Simulation summary

a free-standing (110) film of 6 cation layers cut from tetragonal (P42/nmc) ZrO2, indexed on a 3.6 × 3.6 × 5.2 Å cell, with 2 H2O taken up on each face per 26 Å² cell; HSE06 on r2SCAN+rVV10 geometries (remark: the same calculation in r2SCAN+rVV10 missed its lab check; the bare film is only metastable); integral adsorption energy per H2O, starting from the uncovered film (negative for exothermic uptake): -1.570 eV
amorphous Ga-Zn-O with Ga:Zn = 5:1, O atom (bonded to 3 Ga; 3.88 Å from the defect) at an O vacancy (charge +2; the missing O was bonded to 3 Ga; nearest metals Ga at 2.3 Å, Ga at 2.3 Å, Ga at 2.9 Å, Ga at 3.0 Å and Zn at 3.3 Å); r2SCAN meta-GGA (remark: such values missed their lab check; a learned potential made the glass; includes a lasting rearrangement of the glass); electric quadrupole coupling constant C_Q of the O-17 nucleus: 4.56 MHz; η (EFG): 0.74
ZrO2:Ce (12.5 cat%) in the monoclinic P21/c phase, Zr28Ce4O64 SQS supercell, one configuration, matched to the polar phase's (001) plane at +2% biaxial strain, own lowest-energy orientation; DFT-LDA (remark: not checked against measurements); relative energy with respect to the ferroelectric Pca2_1 film: -45.8 meV per formula unit
argutite (GeO2), (Ga_Ge–Ga_Ge) defect complex, charge 0, spin 1, about Cs symmetry, nucleus: O with 3 Ge at 1.89 to 1.90 Å, 4.9 Å from the atom with the most spin, mean of 2 alike; HSE06 hybrid DFT; isotropic ¹⁷O hyperfine constant A_iso: -2.22 MHz; axial component of the ¹⁷O hyperfine tensor, (A∥ − A_iso)/2: -2.90 MHz; electric quadrupole interaction constant eQV_zz/h of O-17: 7.72 MHz; quadrupole asymmetry parameter: 0.17; Voronoi spin population of the atom: 0.029 electrons; net s-electron spin within the atom's projector augmented-wave sphere: 0.001 electrons
2 × 1 H-covered (001) surface of cubic 3C-SiC, reaction NH3(g) + H* → NH2* + H2(g) (exchange with a surface group; the two bonds swap partners) at a surface Si atom, 1.52 nm² slab cell; r2SCAN+rVV10 (remark: not checked against measurements); binding energy before reaction (negative if bound): -0.23 eV; energy of reaction between isolated reactants and isolated products: -0.34 eV; reaction energy ΔE, separated reactants → adsorbed products (before desorption): -0.38 eV; ΔE_des of the gaseous product: 0.04 eV
amorphous 5:1:3 indium-gallium-zinc oxide, O atom (bonded to 4 In at 2.07 to 2.47 Å), pristine, quenched model 6; LAK on r2SCAN geometries (remark: such values missed their lab check; a learned potential made the glass); electric quadrupole coupling constant C_Q of the O-17 nucleus: -3.29 MHz
NiAl (Pm-3m), K migration by the vacancy mechanism, on Al's site, paired with a vacancy of Al; r2SCAN meta-GGA; Bader charge on K at the saddle point: 0.50 e; μ(K) at the transition state: 0 Bohr magnetons; V_rel (saddle point): 14.5 Å³; shortest K-Ni interatomic distance at the saddle point: 2.55 angstrom; shortest K-Al interatomic distance at the saddle point: 2.91 angstrom
gas-phase dissociative electron attachment e⁻ + PdCl2(tmeda) → PdCl(tmeda) + Cl⁻, tmeda: tetramethylethylenediamine; PBE0-D3(BJ)//ωB97X-D3(BJ) (remark: not checked against measurements); Eth (thermochemical, 0 K): -0.18 eV
AlAs (F-43m), under a constant hydrostatic pressure of 8 GPa, in shear on (111) along [11-2], other stresses relaxed, stress and strain counted from the hydrostatic state; RPBE; shear force per unit deformed area at 21% shear strain: 3.82 GPa; shear force per unit deformed area at 24.5% shear strain: 4.00 GPa; shear force per unit deformed area at 28% shear strain: 4.04 GPa; shear force per unit deformed area at 31.5% shear strain: 3.95 GPa
SiHCl3* on CH2CHCH2-precovered Ni-terminated δ-Ni2Si(100) (cell axes ordered b < a < c, 2.9 CH2CHCH2 per nm²), simulation cell of 1.05 nm² in the surface plane; RPBE//rev-vdW-DF2 (remark: the same calculation in rev-vdW-DF2 missed its lab check on clean surfaces; the layer rearranges into a higher form than its reference, and a lower one may exist; a pose with a barely broken bond is lower; an adsorbed state may be short-lived; it may split as it lands); adsorption energy relative to that on the clean surface (positive = destabilized): 1.46 eV
bare Ti(0001) facet, reaction SiMe3(NMe2) → SiMe3* + NMe2* (dissociative adsorption), 1.19 nm² slab cell; rev-vdW-DF2//r2SCAN+rVV10 (remark: not checked against measurements; its electronic state is in doubt; r2SCAN+rVV10's magnetism here may be an artefact); energy of reaction, from isolated reactants to product: -2.18 eV; product energy referenced to the separated reactants, at the energetically preferred site found: -2.12 eV
SiO2(101) (α-cristobalite, 4.9 single silanols/nm²), reaction Si-O-H* + SiH3(NiPr2) → Si-O-SiH3* + HNiPr2 (next cycle's ligand exchange; following O-H* + SiCl4 → O-SiCl3* + HCl and then O-SiCl3* + H2O → O-SiCl2(OH)* + HCl and then O-SiCl2(OH)* + H2O → O-SiCl(OH)2* + HCl and then O-SiCl(OH)2* + H2O → O-Si(OH)3* + HCl; the grafted Si is bonded to one O of the surface), periodic cell with a 1.63 nm² cross section; r2SCAN+rVV10; calculated HOMO–LUMO gap of the thin slab before reaction (including surface states): 6.56 eV; calculated E_gap (thin slab, incl. surface states, after reaction, any gas product removed): 6.24 eV
[Ag(NO3)(OH)]⁻ in aqueous solution, linear, singlet, ligand bound by 1 O; ligand, in any protonation state: nitrate; ωB97M-V/SMD//B3LYP-D4 with no outer waters; Ag IAO atomic charge: 0.69 e; partial charge of the coordinated NO3 group in the intrinsic atomic orbital basis: -0.88 e; IAO charge on the hydroxide ligand: -0.81 e; charge of the most positive hydrogen atom in the intrinsic atomic orbital basis: 0.366 e
F-terminated α-Al2O3(0001) (10.2 F/nm²), ligand transfer F* + SiCl4 → Cl* + SiFCl3, which hands Cl to a top Al atom (originally bonded to 2 O and 2 F; already with 1 Cl in place of as many F), lateral cell area of 1.37 nm²; transition-state theory on ωB97M-V//r2SCAN+rVV10 (remark: r2SCAN+rVV10 missed its lab check on barriers; a lower path may exist; the products lie above the transition state; the starting surface has a lower form); log10 of the reaction rate per free site (s⁻¹) from the gas at 1 Torr and 150 °C: -15.6; log10 of the reaction rate per free site (s⁻¹) from the gas at 1 Torr and 250 °C: -12.4; log10 of the reaction rate per free site (s⁻¹) from the gas at 1 Torr and 350 °C: -10.3; log10 of the rate constant (s⁻¹) from the adsorbed state at 150 °C: -8.6; log10 of the rate constant (s⁻¹) from the adsorbed state at 250 °C: -4.8; log10 of the rate constant (s⁻¹) from the adsorbed state at 350 °C: -2.2
rock-salt MgO, (Al_Mg–Ti_Mg) defect complex, charge +1, spin 1, about C2v symmetry, nucleus: Al with 6 O at 1.95 to 1.97 Å, part of the defect, 3.0 Å from the atom with the most spin; PBEsol on HSE06 geometries; e²qQ/h of ²⁷Al: 0.80 MHz; Voronoi spin population of the atom: 0.009 electrons
orthorhombic (Pca2_1) HfO2(001) ferroelectric capacitor with Ru(0001) electrodes at zero bias, 8 cation planes thick, hcp Ru strained to fit the film, abrupt single-domain model, polarization counted from cubic fluorite, polarized from bottom to top, with one O moved from the film's outermost layer into the electrode at the top interface, one per 79 Å², neutral cell, planes counted from the interface that the polarization points away from; r2SCAN+rVV10 (remark: not checked against measurements; the electrode is strained by up to 6.4%); local band energy relative to EF in cation plane 7, with the defect minus without: -0.32 eV; local band energy relative to EF in cation plane 8, with the defect minus without: -0.20 eV
SiCl4* → SiCl3* + Cl* elementary reaction on Si-terminated IrSi ((011) facet, axes b < a < c) with an Si precoverage of 7.6 per nm², simulation cell of 1.57 nm² in the surface plane; optB88-vdW//rev-vdW-DF2 (remark: the same calculation in rev-vdW-DF2 missed its lab check on clean surfaces' barriers; the saddle is mainly another motion than the bond's breaking); energy barrier for the surface reaction from the adsorbed initial state: 0.45 eV; transition-state energy referenced to the vapor-phase reactant: -0.08 eV
neutral complex [Mn(H3SiO4)(OH)(H2O)4] in water, octahedral, sextet, ligand bound by 1 O, protonated at O ×3; ligand, in any protonation state: silicate; ωB97M-V/SMD//B3LYP-D4 with no outer waters; Mn IAO atomic charge: 1.43 e; partial charge of the coordinated H3SiO4 group in the intrinsic atomic orbital basis: -0.94 e; IAO charge on the hydroxide ligand: -0.70 e; mean IAO fragment charge per aquo ligand: 0.05 e; charge of the most positive hydrogen atom in the intrinsic atomic orbital basis: 0.427 e; Mn spin population: 4.78
amorphous In-Ga-Zn oxide (In:Ga:Zn = 2:1:3), O atom (bonded to 1 In, 1 Ga and 1 Zn; 2.93 Å from the defect) at an O vacancy holding two H (charge 0; as two H on metals; the missing O was bonded to 2 In and 2 Zn; nearest metals In at 2.2 Å, In at 2.2 Å, Zn at 2.4 Å, Zn at 3.1 Å and Zn at 3.1 Å); HSE06 on r2SCAN geometries (remark: such values missed their lab check; a learned potential made the glass); electric quadrupole coupling constant C_Q of the O-17 nucleus: 5.19 MHz
surface reaction cyclo[CH(O)CHCHCHCHCH](a) → CHCHCHCHCHCHO(a) on the Rh(100) facet; optB88-vdW//rev-vdW-DF2 (remark: the same calculation in rev-vdW-DF2 missed its lab check); energy barrier for the surface reaction from the adsorbed initial state: 0.94 eV
the gas-phase abstraction Mo(PhMe)2 + OH → Mo(cyclo[C(CH2)CHCHCHCHCH])(PhMe) + H2O; r2SCAN-D4//ωB97X-D3(BJ) (remark: the same calculation in ωB97M-V missed its lab check on transition metals' reaction enthalpies); ΔrH(298 K): -129.2 kJ mol⁻¹
a single Ir adatom on Ni(111); transition-state theory on r2SCAN+rVV10 with RPBE's prefactor (remark: this method missed its lab check on barriers; only a scale, as the barrier is under 3 kT); single-path hopping rate in the most favourable direction at 25 °C: 1.4e+11 s⁻¹; single-path hopping rate in the most favourable direction at 100 °C: 2.3e+11 s⁻¹; single-path hopping rate in the most favourable direction at 250 °C: 4.2e+11 s⁻¹; single-path hopping rate in the most favourable direction at 400 °C: 5.9e+11 s⁻¹
a single Pb adatom on Si(111), with one H on each top Si atom; rev-vdW-DF2 (remark: the same calculation in r2SCAN+rVV10 missed its lab check on barriers; it has partly or wholly broken a bond of the surface; assumes that the spin changes freely along the path); hopping barrier along the easiest diffusion direction: 0.695 eV
aluminum-doped HfO2 in the polar Pca2_1 phase, Al on 12.5% of cation sites with compensating V_O on 3.12% of O sites, (111) film, -2% biaxial strain, Hf28Al4O62 SQS cell, homogeneous polarization switching via Pbcm with O crossing the cation planes; DFT-LDA (remark: not checked against measurements; a more distorted form of the stress-free polar phase is lower); switching barrier Eb: 131.7 meV per formula unit; reaction energy of polarization switching, E_final − E_initial, without dopant rearrangement: -2.8 meV per formula unit; Ps = ΔP/2 along the c axis: 80.7 μC/cm2
reaction IrCp(CO)2* + O* → Ir(CO)2* + cyclo[CH(O)CHCHCHCH]* on Ir(100); RPBE//rev-vdW-DF2 (remark: this method puts whole depositions too far uphill; an adsorbate's ring lies on the surface, and has nearly left its metal); reaction energy for separately adsorbed reactants and products: -0.06 eV
GaAs (F-43m) at a substitutional Al doping level of 3.4×10²⁰ cm⁻³ (Ga-site dopant fraction x = 1.56%), neutral dopants in a periodic supercell, undoped r2SCAN lattice parameters, without SOC; r2SCAN meta-GGA (remark: not checked against measurements); root-mean-square matrix element for electron scattering by dopants, multiplied by the cell volume, at wavevector transfer 0.96 Å⁻¹ and 0.43 eV from the band edge: 27 eV Å³
amorphous In-Ga-O with In:Ga = 2:1, O atom (neighbours In at 2.11 Å (which has 5 O), In at 2.12 Å (6 O), In at 2.29 Å (5 O), In at 2.57 Å (6 O); 2.57 Å from the defect) at an O vacancy (charge 0; the missing O was bonded to 3 In; nearest metals In at 1.6 Å, In at 1.9 Å, In at 2.3 Å, In at 3.3 Å and In at 3.5 Å); LAK on r2SCAN geometries (remark: such values missed their lab check; a learned potential made the glass); electric quadrupole coupling constant C_Q of the O-17 nucleus: -3.18 MHz; η (EFG): 0.52
NZr (Fm-3m), under equibiaxial tensile strain in the (110) plane, relaxed along the normal; r2SCAN meta-GGA (remark: past the first instability in r2SCAN); average in-plane true stress at 22% biaxial strain: 50.7 GPa; average in-plane true stress at 24% biaxial strain: 51.2 GPa; average in-plane true stress at 26% biaxial strain: 51.5 GPa; average in-plane true stress at 28% biaxial strain: 51.1 GPa; average in-plane true stress at 30% biaxial strain: 50.5 GPa
sphalerite-type CdTe, v_Te defect, charge 0, atom: Te with 4 Cd at 2.81 to 2.99 Å, 4.5 Å from the defect; r2SCAN meta-GGA (remark: the vacancy's electrons may be shared out unevenly); ground-state Bader charge of Te: -0.60 e; Te Bader charge variation ΔQ with respect to the perfect lattice: 0.00 e
aqueous conversion of [Ga(C3H4N2)2(OH)(H2O)3]²⁺ (octahedral, singlet, ligand bound by 2 ring N, protonated at ring N ×2) to [Ga(C3H4N2)2(OH)(H2O)2]²⁺ (trigonal bipyramidal, singlet, ligand bound by 2 ring N, protonated at ring N ×2), balanced by liquid water; ligand, in any protonation state: pyrazole; PBE0-D3(BJ)/SMD//B3LYP-D4 with no outer waters (remark: not checked against measurements); ΔG⦵ at 25 °C: 8.8 kJ mol⁻¹
wurtzite GaN (P63mc), Pd_Ga defect, charge 0, spin 3/2, about C3v symmetry, nucleus: Ga with 4 N at 1.93 to 1.95 Å, 3.2 Å from the atom with the most spin, mean of 3 alike; PBEsol on HSE06 geometries (remark: the sign means little, as η is near 1); ⁶⁹Ga quadrupole coupling constant: 4.53 MHz
O-deficient orthorhombic Pca2_1 Hf0.5Zr0.5O2 with uncompensated vacancies on 3.12% of the O sites, (001) layer under equibiaxial strain of -2%, one Hf16Zr16O62 special quasi-random cell, domain-wall-free polarization reversal through the tetragonal phase; r2SCAN meta-GGA (remark: not checked against measurements); switching barrier Eb: 63.8 meV per formula unit; reaction energy of polarization switching, E_final − E_initial, without dopant rearrangement: 0.8 meV per formula unit; Ps = ΔP/2 along the c axis: 59.9 μC/cm2